Simulation summary

## Sr2GaTaO6 (I4/m)
r²SCAN results
r2SCAN-BTE phonon thermal conductivity at 300 K, maximised over all directions: 4.96 W/(m·K)
Λ_50 at 300 K (phonon BTE, r2SCAN): 3.1 nm
lattice contribution to the thermal conductivity at 300 K (directional average, single isotope per element, r2SCAN + BTE): 4.32 W/(m·K)
relative weight of four-phonon processes in the scattering of heat-conducting phonons at 300 K (r2SCAN Boltzmann transport): 17 %

## tetragonal AlBCu2S4 (I-4, No. 82), temperature: 300
r²SCAN results
r2SCAN-BTE phonon thermal conductivity at 300 K, maximised over all directions: 8.32 W/(m·K)
lattice contribution to the thermal conductivity at 300 K (directional average, single isotope per element, r2SCAN + BTE): 7.33 W/(m·K)
relative weight of four-phonon processes in the scattering of heat-conducting phonons at 300 K (r2SCAN Boltzmann transport): 10 %
Λ_50 at 300 K (phonon BTE, r2SCAN): 185.5 nm